With PET-MAD-S 1.6 (machine-learned potential), we obtain for Zr7NbPd2 [Amm2] (remark: doubtful: the cell and its end members may not have kept one structure) an excess enthalpy over a mechanical mixture of Fmmm Nb4Pd and Fmmm Zr4Pd of 1.779 meV/atom.